DFT results

With DD-PBE0 on HSE06 geometries, we obtain for O_i–F_i in Si (charge 0, spin 1/2, about Cs symmetry, nucleus: Si with 4 Si at 2.31 to 2.37 Å and 1 F at 2.49 Å, 2.33 Å from the atom with the most spin) (remark: this charge is never the stable one) a N↑ − N↓ in the atom's Voronoi cell of 0.027 electrons.

With a collision-limit estimate on PBE0-D3(BJ), we obtain for the gas-phase reaction RuCpH(CO)2 → RuCpH(CO) + CO (remark: not checked against measurements) a log10(k∞,max/s⁻¹) at 200 °C of -9.9, a log10(k∞,max/s⁻¹) at 300 °C of -5.0 and a log10(k∞,max/s⁻¹) at 400 °C of -1.5.

With r2SCAN+rVV10, we obtain for the reaction Ru(tmm)(CO)3 → Ru(tmm)(CO)2* + CO (Ru(tmm)(CO)3 = tricarbonyl(trimethylenemethane)ruthenium) on amorphous-like RuO2 layer on Ru(0001) with 3.8 surface OH per nm² (modelling Ru's native oxide) (1.57 nm² cell) (remark: one patch of a glass that a learned potential made; other bonds change too) a length of the Ru-O bond created by the reaction, measured in the product of 2.03 Å.

Calculations on CH3CHC(O)CHC(a) → CH2CHC(O)CHC(a) + H(a) on the Ru(0001) facet with rev-vdW-DF2 yield a C-H bond length in the transition state (breaking bond) of 1.37 Å, an imaginary frequency of the transition state (magnitude, rigid slab) of 396 cm-1, a net Bader charge of the adsorbate at the transition state of -1.01 e and a change in forward activation energy on including zero-point energy of -0.12 eV.

With PBEsol with a finer k-mesh on r2SCAN+rVV10 geometries, we obtain for (0001)-oriented wurtzite Al0.75Sc0.25N between short-circuited tantalum-terminated TaN(111) electrodes (8 cation planes thick, ordered alloy with zigzag chains of the rarer cation, rock-salt TaN strained to fit the film, abrupt single-domain model) (remark: the same calculation in HSE06 missed its lab check; an electrode reconstructed) an electron SBH at the interface on the tail side of the polarization vector of 1.22 eV, an electron barrier height for polarization directed toward the interface of 1.42 eV, a hole Schottky barrier height with polarization pointing away from the interface of 2.35 eV and a hole Schottky barrier height with polarization pointing toward the interface of 2.16 eV.

Calculations on P-doped 4H-SiC (P6₃mc, 1.56% of Si sites substituted, 7.6×10²⁰ cm⁻³) (periodic array of neutral dopants, site beside 4 C (quasi-cubic), at the undoped r2SCAN lattice, site symmetry 3m, no spin-orbit coupling) with LAK on r2SCAN geometries (remark: the same calculation in HSE06 missed its lab check; another form is close in energy, and other methods may prefer it) yield a Drude effective mass in the c direction of the dopant-free host with the same number of electrons in rigid bands of 0.566 m₀ and an optical effective mass normal to c of the undoped host at the same electron density in the rigid-band approximation of 0.388 m₀.

With r2SCAN+rVV10//rev-vdW-DF2, we obtain for the bond scission HCOOH(a) → HCOO(a) + H(a) on Mo(110) with an ethylbenzene adlayer of 1.7 molecules/nm² (1.75 nm² cell, PhEt: ethylbenzene) (remark: the same calculation in rev-vdW-DF2 missed its lab check on clean surfaces' barriers; the search may have missed a lower arrangement of the layer; the clean surface's cell may differ in width) a coverage-induced shift of the transition-state energy from its clean-surface value, both relative to the gas phase of -0.08 eV.

Calculations on I41/amd TiO2 (anatase) as a freestanding (001) slab 6 cation layers thick (2×2 cell, with 3 × (O replaced by 2 F) on each face per 57 Å² cell) with r2SCAN+rVV10 (remark: not checked against measurements) yield a surface energy per unit area (mean of both faces, relative to the crystal and free HF and H2O at 0 K) of -0.34 J m-2, an E(products) − E(reactants) per O replaced by 2 F when the clean slab reacts with HF and liberates H2O of -2.017 eV, a vacuum-level difference ΔE_vac between the two sides (absolute value) of 0.00 eV and a ΔIP vs. bare film (bulk VBM reference, mean of both surfaces) of 1.76 eV.

With rev-vdW-DF2, we obtain for atomic F adlayer on Al/Ir-terminated IrAl(110) (1.02 nm² cell) a Φ(θ = 1.0 nm⁻²) of 5.75 eV and an adsorbate Bader charge, averaged over the adlayer, at 1.0 adsorbates/nm² of -0.88 e.

With rev-vdW-DF2//r2SCAN+rVV10, we obtain for the reaction SiMe3(NHSiMe3) → SiMe3* + NHSiMe3* (SiMe3(NHSiMe3) = hexamethyldisilazane) on clean tungsten (110) surface (1.13 nm² cell) (remark: not checked against measurements) a ΔE, separated reactants → adsorbed products of -2.14 eV.

Calculations on the third transition state for Si–N bond cleavage by aqueous NH3 in the silicon nitride cluster model Si(NH2)3-NHSiH3 (3 further explicit waters, etchant at 1 mol/L, associative path; at this point: Si-N breaks and H transfer) with ωB97M-V/SMD//B3LYP-D4 yield a Wiberg bond index (WBI) for the Si-N bond to the departing group of 0.32, a partial charge on the central Si from IAO population analysis of 1.68 e and an IAO-derived partial atomic charge on the N being displaced of -0.94 e.

Calculations on the reaction CpH* → (Cp)* + H* on Sc/Si-terminated ScSi(010) (axes c < a < b) with harmonic transition-state theory on optB88-vdW//rev-vdW-DF2 (remark: the same calculation in rev-vdW-DF2 missed its lab check on barriers) yield a lg(k_fwd/s⁻¹) at 200 °C of 10.8, a lg(k_fwd/s⁻¹) at 300 °C of 11.2, a lg(k_fwd/s⁻¹) at 400 °C of 11.5, a log10 of the reverse reaction rate per site in s⁻¹ at unit coverages and 300 °C of 1.6 and a base-10 logarithm of the reactive sticking coefficient at 300 °C of 0.0.

Calculations on H_i in beta-Ga2O3 (charge +1, no free-carrier scattering, averaged over directions) with HSE06 (partly with r2SCAN force constants) + T-matrix and Boltzmann transport (remark: the same calculation in r2SCAN missed its lab check on dopants that give free carriers; the defect's scattering is probably a little low) yield a critical defect concentration for a 10% drop in κ_L at room temperature of 2.3e+20 cm^-3.

With r2SCAN+rVV10, we obtain for a free-standing (111) film of 4 cation layers cut from polar orthorhombic (Pca21) HfO2 (polar axis c, 1×2 cell, with 1 × (O²⁻ added on the positive face and O²⁻ taken off on the negative face) per 90 Å² cell) (remark: not checked against measurements) a normalised mid-film polar displacement δ/δ_bulk along the bulk displacement direction of 99 %, a magnitude of the in-plane cation–anion polar displacement at the film center of 0.223 Å and a polar displacement of cations relative to anions at the film center, toward the positive surface of 0.178 Å.

With r2SCAN ΔSCF on r2SCAN+rVV10 geometries, we obtain for a surface Al atom (bonded to 3 N, and to C of the adsorbate; 1.7 Å below the adsorbate-free surface's top heavy atom) beside reacted AlMe2Cl (split into C2H6Al (on Al and F) and Cl (on Al)) on AlN(0001) with 0.75 F per top-layer Al atom (coverage 1.00 per nm²) (remark: its lab check passed, but had no case like this; the slab has an unscreened polarization field; the slab's own field lowers the top's lines by roughly 0.55 eV against the substrate's; other products may be lower) an aluminum 2p3/2 core-electron binding energy shift (ΔCEBE) from the same level in the substrate of 0.04 eV and an initial-state Al 2p3/2 chemical shift referenced to the substrate signal of -0.03 eV.

With HSE06-D3(BJ) on r2SCAN+rVV10 geometries, we obtain for a parallel bilayer of BN in Ab Ab stacking (at +1% biaxial strain, sites lettered from the bottom, anions in capitals) (remark: not checked against measurements; sensitive to the layer spacing, which this method didn't relax) an energy relative to Ab Bc stacking of 22.48 meV per unit cell.